DFT results

We ran rev-vdW-DF2 on the reaction TiCl4* → TiCl3* + Cl* on Al-terminated γ-TiAl(110) precovered with 17.5 Al per nm² (cell cross-section 1.37 nm^2) (remark: DFT didn't follow the whole path) and found that its Ti-Cl distance in the transition state (breaking bond) is 2.41 Å, its magnitude of the transition state's imaginary frequency (rigid slab) is 32 cm-1, its net Bader charge on the adsorbate in the transition state is -1.13 e and its zero-point correction to the forward barrier is -0.01 eV.